Calculated properties

formula, space group, system, functional, remark, bulk modulus B0 [GPa], measured
AlAsO4 (aluminium arsenate), C222_1, -, DFT-r2SCAN, -, 15, "AlAsO4 (trigonal, P3121): bulk modulus = 36 GPa"
Ca2NiN2, C2/m, -, DFT-r2SCAN, -, 80, -
WIrCu4, F-43m, -, PET-OMAD-S (machine-learned potential), -, 238, -
ordered Hg0.4Mg0.6Te, R3m, -, PET-MAD-S 1.6 (machine-learned potential), -, 37, -
AuZn2, Immm, -, PET-OMat-S (machine-learned potential), doubtful, 91, -
CaRh3Ge2, P6/mmm, -, HISS, -, 159, -
Pt5AgP, P4/mmm, -, PET-OMat-S (machine-learned potential), -, 194, -
Ag2Cu5, I4/mmm, I4/mmm starting geometry, EAM (force field), -, 138, -
NbAg2, P6/mmm, at the lattice parameters of NbCu2, DFT-r2SCAN, -, 424, -
L21 Co2FeIn, -, -, DFT (LDA), -, 204, -
Hf2RuPdBi2, I-42d, -, PET-MAD-S 1.6 (machine-learned potential), -, 127, -
LuScSi2, Amm2, -, DFT-r2SCAN, -, 104, -
PdNi5, P-62m, -, DFT-r2SCAN, -, 201, -
K2In2O2TeS, Pmm2, -, SevenNet-0 (machine-learned potential), -, 31, -
YZnIn, Imm2, -, PET-MAD-S 1.6 (machine-learned potential), -, 64, -
Mn6C, P-31m, -, MACE-MPA-0 (machine-learned potential), -, 164, -
ZrNi2Sb2, I4/mmm, -, PET-OMat-S (machine-learned potential), -, 117, -
TaWCr2C4, C2/m, -, DFT-PBEsol, -, 310, -
ordered In0.6Al0.4P, C2/m, -, PET-OMat-S (machine-learned potential), -, 81, -
Mg2ZnAl, P4mm, -, PET-OMat-S (machine-learned potential), -, 45, -
Hg3STe2, P3m1, -, DFT-r2SCAN, -, 43, -
ordered InSe0.5S0.5, P2/m, -, DFT-r2SCAN, doubtful: it relaxed to a cell whose proportions differ from the given one's by over 8%, 26, -
Ti2RuNiBi2, I-42d, at the lattice parameters of Zr2RuNiBi2, DFT-r2SCAN, -, 83, -
Nb2MoGa2, P4/mbm, -, PET-OMAD-S (machine-learned potential), -, 180, -